{"formula": "monoclinic hafnium oxide", "case": "(S_O + Ti_Hf) complex, charge -1, spin 1/2, on the O site with 3 Hf at a mean 2.08 Å, about C1 symmetry, nucleus: O with 1 Ti at 2.12 Å and 3 Hf at 2.14 to 2.25 Å, 2.12 Å from the atom with the most spin", "xc": "r2SCAN on HSE06 geometries", "nuclear quadrupole coupling constant of ¹⁷O [MHz]": -0.77, "net unpaired spin inside the atomic Voronoi polyhedron [electrons]": 0.018}